We ran PBEsol on rhombohedral ordered Mg$_{0.2}$Zn$_{0.8}$O [No. 160] and found that its a-axis lattice constant is 3.228 Å, its lattice parameter c is 39.39 Å, its ρ is 5.127 g/cc, its nearest-neighbor distance averaged over all atoms is 1.972 Å, its shortest Mg–neighbor distance in the first coordination shell is 1.963 Å and its first-shell Mg bond distance (max.) is 1.976 Å.
We ran PBE on delta-AuSn (uniaxially strained by -1% along [1$\bar{1}$00]) and found that its a-axis lattice constant is 4.390 Å, its lattice parameter c is 5.664 Å, its ρ is 10.99 g/cc, its nearest-neighbor distance averaged over all atoms is 2.872 Å, its shortest Sn–neighbor distance in the first coordination shell is 2.911 Å and its first-shell Sn bond distance (max.) is 2.915 Å. Measurements on unstrained AuSn (P63/mmc) find a density of 11.833 g/cm³ (287.8 K, specific gravity of alloy at this composition). Measurements on unstrained AuSn (hP4, P63/mmc) find a = 4.322, c = 5.523 Å.
We ran PBEsol on trigonal ordered Mg$_{0.5}$Zn$_{0.5}$O [No. 156] (uniaxially strained by +1.5% along [0001]) and found that its a-axis lattice constant is 3.252 Å, its lattice parameter c is 5.207 Å, its ρ is 4.237 g/cc, its nearest-neighbor distance averaged over all atoms is 1.975 Å, its shortest Mg–neighbor distance in the first coordination shell is 1.966 Å and its first-shell Mg bond distance (max.) is 1.994 Å.
When monoclinic Na$_4$TiCrO$_6$ [No. 15] is calculated with PBE+U, the a-axis lattice constant is 5.326 Å, the b-axis lattice constant is 9.301 Å, the lattice parameter c is 11.04 Å and the lattice parameter β (conventional cell) is 100.1 deg.